- Zr36Cd15In3N19 (P-6m2, no. 187), neutral vacancy on the N sublattice, N-rich conditions: r2SCAN formation enthalpy -0.1 eV
- BaIn2Te4 (I422, no. 97), neutral vacancy on the In sublattice, In-rich conditions: r2SCAN formation enthalpy 3.0 eV
- H-type La2Si2O7, neutral vacancy on the Si sublattice, Si-rich conditions: r2SCAN formation enthalpy 11.6 eV
- rhodonite (MnSiO3) (P-1), neutral O vacancy, O-rich: r2SCAN+U formation enthalpy 5.5 eV
- Mg3V2O5 (C2/m, no. 12), neutral vacancy on the vanadium sublattice, V-rich conditions: r2SCAN+U formation enthalpy 1.1 eV
- Si6C6H7 (Cc, no. 9), neutral vacancy on the Si sublattice, Si-rich conditions: r2SCAN formation enthalpy 0.1 eV
- NiPd2Si3 (Pnma, no. 62), neutral vacancy on the Ni sublattice, Ni-rich conditions: r2SCAN formation enthalpy 1.8 eV
- ScIn (Pm-3m, no. 221), neutral vacancy on the Sc sublattice, Sc-rich conditions: r2SCAN formation enthalpy 0.7 eV
- MnNiAl2 (P-3m1, no. 164), neutral vacancy on the Mn sublattice, Mn-rich conditions: r2SCAN formation enthalpy 0.8 eV
- Nb2GeC MAX phase (P63/mmc, no. 194), neutral vacancy on the Ge sublattice, Ge-rich conditions: r2SCAN formation enthalpy 1.8 eV
- Sr5Bi2Te2 (R-3m, no. 166), neutral vacancy on the Te sublattice, Te-rich conditions: r2SCAN+rVV10 formation enthalpy 4.6 eV
- NiHfS2 (P3m1), neutral S vacancy, S-rich: r2SCAN formation enthalpy 3.5 eV
- TaPd2 (Immm, no. 71), neutral vacancy on the Pd sublattice, Pd-rich conditions: LDA formation enthalpy 2.7 eV
- BiAlO4 (I41md, no. 109), neutral vacancy on the O sublattice, O-rich conditions: r2SCAN formation enthalpy 1.5 eV
- Ti18Ta2O41 (C2, no. 5), neutral vacancy on the O sublattice, O-rich conditions: r2SCAN+U formation enthalpy 1.1 eV
- Mg3Sc10N12 (R3, no. 146), neutral vacancy on the N sublattice, N-rich conditions: r2SCAN formation enthalpy 2.2 eV